Al2MoO6 (P42/mnm) by PBE => bulk modulus 207 GPa
SnSi5C6 (C2) by SevenNet-0 (machine-learned potential) => bulk modulus 202 GPa
CaGe2 (I4/mmm) by PET-OMat-S (machine-learned potential) => bulk modulus 51 GPa
ordered Hf0.5Zr0.5GeS4 (P2) by MACE-MPA-0 (machine-learned potential) => bulk modulus 19 GPa